Crystal; Symmetry; Method; Calculated band gap [eV]; experimental value
Cu10Hg3Zn2Sn5S20; #5; hybrid DFT (HSE06); 0.86; -
AgHg2AlSe4; I-42m; HSE06+D3; 1.06; -
stannite Cu2ZnGeS4; -; DD-r2SCANH with spin-orbit coupling; 1.64; band gap 2.25 eV (stannite, 300 K, direct)
rhombohedral NaNbO3; #161; r2SCAN+rVV10; 3.33; NaNbO3 (perovskite, Pbcm): band gap 3.3 eV